formula, system, theory, calculated min. direct gap [eV]
CGe, "2D form, parallel-stacked bilayer, C on top of C", rev-vdW-DF2, 1.359
InTe, "2D form, untwisted bilayer, Te facing a hollow of the other layer", HSE06 hybrid DFT, 1.657
InS, "2D form, 2L, parallel, top-layer S over bottom-layer In", HSE06@PBE, 2.169
CdCl₂, "2D form, parallel-stacked bilayer, Cl on top of Cl", DFT-LDA, 3.704
MoSe₂, 2D form, r2SCAN meta-GGA, 1.662
HSi₃, "2D form, untwisted bilayer, H facing a hollow of the other layer", rev-vdW-DF2, 1.411
CaCl₂, "2D form, bilayer, one layer rotated by 180°, Cl directly above Cl", PBEsol+D3(BJ), 5.774
CdF₂, "2D form, bilayer, 180° twist, F on top of Cd", DFT-LDA, 3.019